First-principles data

DFT (r2SCAN) gives rhombohedral SnGe5C2 (No. 160) (under biaxial strain of -1.5% in the (0001) plane) an ε_zz (z normal to the (0001) plane) of 0.424 %.

DFT (r2SCAN) gives TiNbSe4 (P-3m1) a calculated bandgap energy of 0.00 eV.